Calculated properties

CaYPd2 (P1)
functional: DFT (r2SCAN)
net magnetic moment μ: 0.00 μB per atom